Simulation summary

Within r2SCAN, F substituting for Cl in La3Ga4Cl (space group I4/mcm) (1 in 4) is found to have a DOS near EF (about ±0.4 eV) of 0.347 states/eV per atom. Within r2SCAN+rVV10, a (110) slab of V-Mn-Al compound VMnAl2 (space group #216) (16.6 Å thick film) (remark: doubtful) is found to have a calculated energy gap of 0.0 eV. Neutral Va(Se) (site 3 of 6) in Cd5Hg3Se6Te2 (space group #1) (32-atom simulation cell, with respect to the elemental phases) was studied in SevenNet-0 (machine-learned potential), where its formation energy E_f equals 2.6 eV. Within r2SCAN, the Ta-Pt compound Ta2Pt (space group #140) is found to have a calculated energy gap of 0.0 eV. Within HSEsol, the rubidium sodium arsenide Rb2NaAs (space group #194) is found to have a CBM effective mass of 0.13 mₑ. Within HSE06, neutral Ta(Mo) (next to 3 Mo, 2 Ta and 3 W) in Ta-W-Mo compound Ta4W3Mo4 (space group #12) (44-atom simulation cell) is found to have a DOS near EF (about ±0.4 eV) of 0.475 states/eV per atom. Neutral Al(Ta) in Ta-Ru-Al compound TaRu5Al4 (space group #123) (40-atom simulation cell, with respect to the elemental phases) was studied in PBEsol, where its formation energy E_f equals -0.5 eV. A (001) slab of radium chromium sulfide RaCrS2 (thickness: approx. 9 Å, indexing: ordered cell, substitution: O for outermost S) was studied in HSE06, where its calculated energy gap equals 0.0 eV. A (10-10) slab of Mg-Zn compound Mg5Zn (space group #155) (4.6 Å thick film) was studied in HISS, where its DOS near EF (about ±0.2 eV) equals 0.475 states/eV per atom. HfZr2Ir2Cu (space group C2/m) was studied in r2SCAN, where its DOS near EF (about ±0.4 eV) equals 0.597 states/eV per atom. Within PBEsol, a (111) slab of yttrium aluminum nitride Y6Al2N (space group #225) (5.5 Å thick film) is found to have a DOS near EF (about ±0.2 eV) of 1.296 states/eV per atom. Within HSE06, the Cr-Pt-Pd compound CrPtPd6 (space group #123) is found to have a DOS near EF (about ±0.4 eV) of 0.747 states/eV per atom, a spin polarization near the Fermi level of 60.54 % and a largest on-site spin moment of 3.701 μB. Within HSE06, a (100) slab of Ca-Pt-Cu-Ga compound CaPtCuGa2 (space group #119) (6.2 Å thick film) is found to have a DOS near EF (about ±0.2 eV) of 0.393 states/eV per atom. the BiAsS3 (010) surface (space group #62) (5.7 Å thick film) was studied in HISS, where its E_vac − E_VBM equals 6.3 eV. the ZrPS (100) surface (space group #129) (3.6 Å thick film) was studied in r2SCAN+SOC, where its surface energy per unit area equals 0.7 J/m2. the hafnium sulfide Hf2S (space group #164) was studied in OFR2, where its DOS near EF (about ±0.2 eV) equals 0.267 states/eV per atom and its Fermi velocity averaged over the Fermi surface equals 5.091 10⁵ m/s. Neutral antisite tungsten on the bromine sublattice (site 1 of 2) in Cs<sub>2</sub>WClBr<sub>5</sub> (space group I4mm) (relative to the pure elements, supercell of 36 atoms) was studied in rev-vdW-DF2 (remark: doubtful: it includes the strain energy of another functional's geometry), where its formation energy E_f equals 7.3 eV. A (110) slab of Y-Sc-Al compound Y3ScAl4 (space group #123) (12.4 Å thick film) was studied in mBEEF (remark: doubtful: it includes the strain energy of another functional's geometry), where its surface energy per unit area equals 1.1 J/m2. Ga(Mg) in magnesium bismuth oxide MgBi2O6 (space group #136) (site fraction 1/4) was studied in r2SCAN, where its calculated energy separation between the highest filled and lowest empty states equals 0.000 eV. Within rVV10, a two-dimensional (2D) nanosheet of tantalum molybdenum sulfide TaMo2S6 (space group #8) (2-layer) is found to have an E_vac − EF of 6.0 eV. ordered Sr0.5Ca0.5Ga2 (space group #216) was studied in r2SCAN, where its lattice parameter a equals 8.025 Å. Ge(P) in ordered AlP0.25As0.75 (space group #115) (site fraction 1/4) was studied in r2SCAN+D3(BJ)-ATM (remark: doubtful), where its cell spin magnetic moment equals 0.333 μB and its largest on-site spin moment equals 0.083 μB. Neutral Va(Cs) in Cs4O5At (space group #79) (30-atom simulation cell) was studied in LDA (remark: doubtful: the average over energy may be far from the value at the Fermi level itself, and can even change the other way), where its DOS near EF (about ±0.4 eV) equals 0.283 states/eV per atom. the Rb2N3I (100) surface (space group #127) (9.3 Å thick film) was studied in HISS, where its calculated lowest direct bandgap equals 5.308 eV. Within HISS, Ca(Pt) in platinum telluride PtTe (space group #166) (12.5% Ca doping) is found to have a DOS near EF (about ±0.4 eV) of 0.376 states/eV per atom. Neutral He(i) in Mg2CuAs2O8 (space group #2) (26-atom simulation cell, with respect to the elemental phases) was studied in SOGGA (remark: doubtful: it includes the strain energy of another functional's geometry), where its formation energy E_f equals 0.7 eV. Within LDA, a two-dimensional (2D) nanosheet of Sb2SeTe2 (space group #12) (2-layer) (remark: doubtful: the gap is so narrow that the bands may be inverted) is found to have a CBM effective mass of 0.10 mₑ. Neutral Ga(P) in Ga4PAsSb2 (space group #25) (32-atom simulation cell) was studied in HSE06 (remark: doubtful), where its cell spin magnetic moment equals 0.000 μB. ordered Sn0.5Si0.5C (space group #160) was studied in PBEsol, where its DOS near EF (about ±0.4 eV) equals 0.118 states/eV per atom. FrNa2SbS4 (space group I-42m) was studied in PBEsol, where its softest optical mode frequency at q = 0 (negative if unstable) equals 42.91 cm-1. La(W) in monoclinic MgWO4 (site fraction 1/8) was studied in HSE06 (remark: doubtful: two programs disagree under PBEsol), where its ΔE_sub equals 5.2 eV. Within MACE-MPA-0 (machine-learned potential), the gallium aluminum carbide GaAl2C (space group #194) is found to have a softest optical mode frequency at q = 0 (negative if unstable) of 44.90 cm-1.